| compound | case | functional | remark | O 1s binding energy shift in the initial-state approximation, relative to the O mean in the pristine film [eV] | initial-state contribution to the O 1s binding energy shift, referenced to the same atom with no defect present [eV] |
|---|---|---|---|---|---|
| amorphous phase of In-Ga-Zn-O with 2:1:3 cation stoichiometry | O atom (bonded to 1 In and 2 Zn; 2.63 Å from the defect) at interstitial H (charge +1; as a hydroxyl; nearest metals Ga at 2.2 Å, Zn at 2.4 Å, Zn at 2.6 Å, Ga at 2.9 Å and In at 2.9 Å) | DFT-r2SCAN | not checked against measurements; a learned potential made the glass; without the cell's charged background, about 0.2 eV higher per unit of positive charge; with the core hole its sign may differ | -0.33 | 0.07 |
| a-InZnO (In:Zn = 2:1) | O atom (bonded to 3 In and 1 Zn; 3.61 Å from the defect) at interstitial H (charge -1; as H on metal; nearest metals In at 1.9 Å, In at 1.9 Å, In at 2.5 Å, In at 3.1 Å and In at 3.4 Å) | DFT-r2SCAN | not checked against measurements; a learned potential made the glass; the structure isn't a minimum in HSE06; usually not the lowest form at this charge; includes a lasting rearrangement of the glass; without the cell's charged background, about 0.2 eV higher per unit of positive charge; with the core hole its sign may differ | -0.17 | -0.17 |
| amorphous phase of In-Ga-Zn-O with 1:1:2 cation stoichiometry | O atom (bonded to 1 In, 1 Ga and 1 Zn; to 1 In, 1 Ga and 2 Zn without the defect; 3.17 Å from the defect) at an O vacancy holding two H (charge +2; as one H on metal and a hydroxyl; the missing O was bonded to 2 In and 2 Zn; nearest metals Zn at 1.9 Å, In at 2.2 Å, In at 2.5 Å, Zn at 2.6 Å and Ga at 3.3 Å) | DFT-r2SCAN | not checked against measurements; a learned potential made the glass; without the cell's charged background, about 0.2 eV higher per unit of positive charge; with the core hole its sign may differ | 0.30 | -0.17 |
| a-GaZnO (Ga:Zn = 5:1) | O atom (bonded to 2 Ga and 2 Zn; 3.74 Å from the defect) at interstitial H (charge -1; as H on metal; nearest metals Zn at 1.7 Å, Ga at 1.7 Å, Zn at 2.8 Å, Ga at 3.1 Å and Ga at 3.1 Å) | DFT-r2SCAN | not checked against measurements; a learned potential made the glass; usually not the lowest form at this charge; without the cell's charged background, about 0.2 eV higher per unit of positive charge; with the core hole its sign may differ | 0.22 | -0.18 |
| amorphous In-Ga oxide (In:Ga = 2:1) | O atom (bonded to 1 In and 2 Ga; 2.96 Å from the defect) at an O vacancy (charge 0; the missing O was bonded to 1 In and 2 Ga; nearest metals Ga at 1.5 Å, In at 2.1 Å, Ga at 2.1 Å, In at 3.0 Å and In at 3.5 Å) | DFT-r2SCAN | not checked against measurements; a learned potential made the glass; with the core hole its sign may differ | -0.20 | -0.05 |
| a-InZnO (In:Zn = 1:1) | O atom (bonded to 3 In and 1 Zn; 2.61 Å from the defect) at an O vacancy (charge +2; the missing O was bonded to 4 In; nearest metals In at 2.6 Å, In at 2.7 Å, In at 2.7 Å, In at 2.8 Å and Zn at 3.4 Å) | DFT-r2SCAN | not checked against measurements; a learned potential made the glass; includes a lasting rearrangement of the glass; without the cell's charged background, about 0.2 eV higher per unit of positive charge; with the core hole its sign may differ | 0.56 | 0.12 |
| amorphous Ga-Zn oxide (Ga:Zn = 1:1) | O atom (bonded to 1 Ga and 3 Zn; 3.63 Å from the defect) at interstitial H (charge +1; as a hydroxyl; nearest metals Ga at 2.4 Å, Zn at 2.4 Å, Ga at 2.7 Å, Ga at 2.7 Å and Zn at 2.9 Å) | DFT-r2SCAN | not checked against measurements; a learned potential made the glass; includes a lasting rearrangement of the glass; without the cell's charged background, about 0.2 eV higher per unit of positive charge; with the core hole its sign may differ | 0.35 | 0.04 |
| amorphous In-Ga-Zn oxide (In:Ga:Zn = 10:1:1) | O atom (bonded to 2 In and 1 Ga; 3.35 Å from the defect) at an O vacancy holding one H (charge +1; as H on metal; the missing O was bonded to 2 In and 1 Ga; nearest metals Ga at 2.0 Å, In at 2.3 Å, In at 2.7 Å, Zn at 3.7 Å and Ga at 3.8 Å) | DFT-r2SCAN | not checked against measurements; a learned potential made the glass; without the cell's charged background, about 0.2 eV higher per unit of positive charge; with the core hole its sign may differ | 0.15 | 0.06 |
| a-InZnO (In:Zn = 1:3) | O atom (bonded to 1 In and 3 Zn; 3.17 Å from the defect) at an O vacancy holding one H (charge -1; as H on metal; the missing O was bonded to 2 In and 2 Zn; nearest metals Zn at 1.9 Å, In at 1.9 Å, Zn at 2.1 Å, In at 2.4 Å and Zn at 2.7 Å) | DFT-r2SCAN | not checked against measurements; a learned potential made the glass; it may ionize in a larger cell; metals trap two of the electrons, and in HSE06 such forms are almost never as stable as charge +1; without the cell's charged background, about 0.2 eV higher per unit of positive charge; with the core hole its sign may differ | -0.02 | -0.17 |
| amorphous phase of In-Ga-Zn-O with 3:2:1 cation stoichiometry | O atom (bonded to 2 In and 1 Ga; 2.99 Å from the defect) at an O vacancy holding one H (charge -1; as H on metal; the missing O was bonded to 1 In, 1 Ga and 2 Zn; nearest metals Ga at 1.8 Å, Zn at 2.1 Å, In at 2.4 Å, Zn at 2.7 Å and Ga at 3.2 Å) | DFT-r2SCAN | not checked against measurements; a learned potential made the glass; it may ionize in a larger cell; metals trap two of the electrons, and in HSE06 such forms are almost never as stable as charge +1; without the cell's charged background, about 0.2 eV higher per unit of positive charge; with the core hole its sign may differ | -0.17 | 0.31 |
| amorphous phase of In-Ga-Zn-O with 1:2:1 cation stoichiometry | O atom (bonded to 3 Ga; 3.68 Å from the defect) at an O vacancy with one H 3.9 Å away (charge -1; as H on metal; the missing O was bonded to 1 In, 2 Ga and 1 Zn; the metals nearest to the vacant site are Ga at 1.8 Å, In at 2.0 Å, In at 2.2 Å, Zn at 2.5 Å and In at 3.2 Å) | DFT-r2SCAN | not checked against measurements; a learned potential made the glass; the structure isn't a minimum in HSE06; metals trap two of the electrons, and in HSE06 such forms are almost never as stable as charge +1; without the cell's charged background, about 0.2 eV higher per unit of positive charge; with the core hole its sign may differ | -0.32 | -0.33 |
| In$_2$O$_3$ in the amorphous phase | O atom (bonded to 4 In; 2.46 Å from the defect) at interstitial H (charge -1; as a hydroxyl; nearest metals In at 2.6 Å, In at 2.7 Å, In at 2.8 Å, In at 2.8 Å and In at 2.9 Å) | DFT-r2SCAN | not checked against measurements; a learned potential made the glass; metals trap two of the electrons, and in HSE06 such forms are almost never as stable as charge +1; includes a lasting rearrangement of the glass; without the cell's charged background, about 0.2 eV higher per unit of positive charge; with the core hole its sign may differ | -0.03 | 0.01 |
| amorphous Ga-Zn oxide (Ga:Zn = 2:1) | O atom (bonded to 2 Ga and 1 Zn; 2.77 Å from the defect) at an O vacancy (charge 0; the missing O was bonded to 2 Ga and 2 Zn; nearest metals Ga at 1.6 Å, Ga at 1.8 Å, Zn at 2.5 Å, Zn at 2.6 Å and Zn at 2.8 Å) | DFT-r2SCAN | not checked against measurements; a learned potential made the glass; with the core hole its sign may differ | -0.72 | -0.06 |
| amorphous phase of In-Ga-Zn-O with 4:1:1 cation stoichiometry | O atom (bonded to 2 In and 1 Zn; 3.91 Å from the defect) at interstitial H (charge +1; as a hydroxyl; nearest metals In at 2.5 Å, Zn at 2.5 Å, In at 2.6 Å, In at 2.8 Å and In at 3.0 Å) | DFT-r2SCAN | not checked against measurements; a learned potential made the glass; without the cell's charged background, about 0.2 eV higher per unit of positive charge; with the core hole its sign may differ | -0.16 | 0.17 |
| a-InZnO (In:Zn = 1:2) | O atom (bonded to 2 In and 2 Zn; 3.65 Å from the defect) at an O vacancy holding one H (charge +1; as H on metal; the missing O was bonded to 4 Zn; nearest metals Zn at 1.9 Å, Zn at 1.9 Å, Zn at 2.4 Å, Zn at 3.1 Å and Zn at 3.2 Å) | DFT-r2SCAN | not checked against measurements; a learned potential made the glass; without the cell's charged background, about 0.2 eV higher per unit of positive charge; with the core hole its sign may differ | 0.12 | -0.04 |
| Ga$_2$O$_3$ in the amorphous phase | O atom (bonded to 4 Ga; 2.99 Å from the defect) at interstitial H (charge +1; as a hydroxyl; nearest metals Ga at 2.3 Å, Ga at 2.6 Å, Ga at 2.7 Å, Ga at 2.7 Å and Ga at 2.9 Å) | DFT-r2SCAN | not checked against measurements; a learned potential made the glass; without the cell's charged background, about 0.2 eV higher per unit of positive charge; with the core hole its sign may differ | -0.19 | 0.17 |
| amorphous phase of In-Ga-Zn-O with 1:4:1 cation stoichiometry | O atom (bonded to 1 In, 1 Ga and 2 Zn; 2.96 Å from the defect) at an O vacancy holding two H (charge 0; as two H on metals; the missing O was bonded to 3 Ga; nearest metals Ga at 2.1 Å, Ga at 2.3 Å, Ga at 2.9 Å, Zn at 3.0 Å and Ga at 3.2 Å) | DFT-r2SCAN | not checked against measurements; a learned potential made the glass; includes a lasting rearrangement of the glass; with the core hole its sign may differ | 0.01 | -0.12 |
| a-GaZnO (Ga:Zn = 1:2) | O atom (bonded to 1 Ga and 2 Zn; 2.80 Å from the defect) at interstitial H (charge +1; as a hydroxyl; nearest metals Zn at 2.4 Å, Zn at 2.4 Å, Zn at 2.4 Å, Ga at 2.6 Å and Zn at 2.8 Å) | DFT-r2SCAN | not checked against measurements; a learned potential made the glass; includes a lasting rearrangement of the glass; without the cell's charged background, about 0.2 eV higher per unit of positive charge; with the core hole its sign may differ | -0.53 | -0.33 |
| a-InGaO (In:Ga = 1:5) | O atom (bonded to 3 Ga; 2.81 Å from the defect) at an O vacancy (charge +2; the missing O was bonded to 3 Ga; nearest metals Ga at 1.8 Å, Ga at 2.0 Å, Ga at 2.3 Å, Ga at 2.5 Å and Ga at 3.2 Å) | DFT-r2SCAN | not checked against measurements; a learned potential made the glass; includes a lasting rearrangement of the glass; without the cell's charged background, about 0.2 eV higher per unit of positive charge; with the core hole its sign may differ | 0.60 | 0.41 |
| a-InGaO (In:Ga = 1:2) | O atom (bonded to 3 In and 1 Ga; 2.70 Å from the defect) at interstitial H (charge -1; as H on metal; nearest metals Ga at 1.7 Å, In at 1.9 Å, In at 2.4 Å, Ga at 2.9 Å and Ga at 3.4 Å) | DFT-r2SCAN | not checked against measurements; a learned potential made the glass; usually not the lowest form at this charge; without the cell's charged background, about 0.2 eV higher per unit of positive charge; with the core hole its sign may differ | -0.21 | -0.05 |
| InGaZnO$_4$ in the amorphous phase | O atom (bonded to 2 In, 1 Ga and 1 Zn; 2.99 Å from the defect) at an O vacancy with one H 4.0 Å away (charge -1; as H on metal; the missing O was bonded to 1 In, 1 Ga and 1 Zn; the metals nearest to the vacant site are Ga at 1.4 Å, In at 1.7 Å, Zn at 2.2 Å, Zn at 3.3 Å and In at 3.5 Å) | DFT-r2SCAN | not checked against measurements; a learned potential made the glass; metals trap two of the electrons, and in HSE06 such forms are almost never as stable as charge +1; without the cell's charged background, about 0.2 eV higher per unit of positive charge; with the core hole its sign may differ | 0.27 | 0.08 |
| amorphous In-Zn oxide (In:Zn = 1:5) | O atom (bonded to 4 Zn; 3.04 Å from the defect) at an O vacancy holding one H (charge +1; as H on metal; the missing O was bonded to 2 In and 2 Zn; nearest metals Zn at 2.0 Å, Zn at 2.0 Å, In at 2.2 Å, In at 2.9 Å and Zn at 3.2 Å) | DFT-r2SCAN | not checked against measurements; a learned potential made the glass; without the cell's charged background, about 0.2 eV higher per unit of positive charge; with the core hole its sign may differ | 0.13 | 0.14 |
| a-GaZnO (Ga:Zn = 1:5) | O atom (bonded to 4 Zn; 3.71 Å from the defect) at interstitial H (charge +1; as a hydroxyl; nearest metals Zn at 2.3 Å, Zn at 2.3 Å, Zn at 2.5 Å, Zn at 2.6 Å and Zn at 2.6 Å) | DFT-r2SCAN | not checked against measurements; a learned potential made the glass; without the cell's charged background, about 0.2 eV higher per unit of positive charge; with the core hole its sign may differ | 0.13 | 0.10 |
| amorphous phase of In-Ga-Zn-O with 1:3:6 cation stoichiometry | O atom (bonded to 2 Ga and 1 Zn; 3.02 Å from the defect) at an O vacancy (charge 0; the missing O was bonded to 2 Ga and 2 Zn; nearest metals Ga at 1.5 Å, Zn at 1.6 Å, Zn at 2.3 Å, Ga at 2.7 Å and Ga at 3.5 Å) | DFT-r2SCAN | not checked against measurements; a learned potential made the glass; with the core hole its sign may differ | 0.49 | -0.11 |
| amorphous phase of In-Ga-Zn-O with 3:1:1 cation stoichiometry | O atom (bonded to 1 In and 2 Ga; 3.31 Å from the defect) at interstitial H (charge -1; as a hydroxyl; nearest metals Ga at 2.5 Å, In at 2.6 Å, In at 2.6 Å, Ga at 2.6 Å and In at 3.1 Å) | DFT-r2SCAN | not checked against measurements; a learned potential made the glass; metals trap two of the electrons, and in HSE06 such forms are almost never as stable as charge +1; without the cell's charged background, about 0.2 eV higher per unit of positive charge; with the core hole its sign may differ | -0.09 | 0.46 |
| amorphous phase of In-Ga-Zn-O with 1:1:4 cation stoichiometry | O atom (bonded to 4 Zn; 3.00 Å from the defect) at an O vacancy with one H 3.0 Å away (charge -1; as H on metal; the missing O was bonded to 1 In and 2 Zn; the metals nearest to the vacant site are In at 1.5 Å, Zn at 1.7 Å, Zn at 2.6 Å, Ga at 3.1 Å and Zn at 3.1 Å) | DFT-r2SCAN | not checked against measurements; a learned potential made the glass; metals trap two of the electrons, and in HSE06 such forms are almost never as stable as charge +1; without the cell's charged background, about 0.2 eV higher per unit of positive charge; with the core hole its sign may differ | -0.14 | -0.04 |
| amorphous phase of In-Ga-Zn-O with 2:3:1 cation stoichiometry | O atom (bonded to 2 In and 1 Ga; 2.82 Å from the defect) at an O vacancy (charge +2; the missing O was bonded to 1 In and 2 Ga; nearest metals Ga at 2.2 Å, In at 2.2 Å, Ga at 2.8 Å, Zn at 3.0 Å and In at 3.1 Å) | DFT-r2SCAN | not checked against measurements; a learned potential made the glass; without the cell's charged background, about 0.2 eV higher per unit of positive charge; with the core hole its sign may differ | 0.41 | 0.17 |
| amorphous In-Ga oxide (In:Ga = 1:1) | O atom (bonded to 1 In and 2 Ga; 1.57 Å from the defect) at interstitial H (charge +1; as a hydroxyl; nearest metals Ga at 2.3 Å, Ga at 2.4 Å, Ga at 2.7 Å, Ga at 2.8 Å and In at 2.9 Å) | DFT-r2SCAN | not checked against measurements; a learned potential made the glass; without the cell's charged background, about 0.2 eV higher per unit of positive charge; with the core hole its sign may differ | 0.59 | 0.57 |
| amorphous In-Ga-Zn oxide (In:Ga:Zn = 1:3:2) | O atom (bonded to 1 In and 2 Zn; 3.13 Å from the defect) at interstitial H (charge -1; as H on metal; nearest metals Zn at 1.8 Å, In at 2.0 Å, Zn at 2.0 Å, Ga at 3.1 Å and Zn at 3.6 Å) | DFT-r2SCAN | not checked against measurements; a learned potential made the glass; usually not the lowest form at this charge; includes a lasting rearrangement of the glass; without the cell's charged background, about 0.2 eV higher per unit of positive charge; with the core hole its sign may differ | -0.80 | 0.18 |
| a-InGaO (In:Ga = 3:1) | O atom (bonded to 1 In and 2 Ga; 3.20 Å from the defect) at interstitial H (charge +1; as a hydroxyl; nearest metals In at 2.6 Å, In at 2.6 Å, In at 2.6 Å, In at 2.8 Å and In at 3.2 Å) | DFT-r2SCAN | not checked against measurements; a learned potential made the glass; includes a lasting rearrangement of the glass; without the cell's charged background, about 0.2 eV higher per unit of positive charge; with the core hole its sign may differ | -0.32 | 0.05 |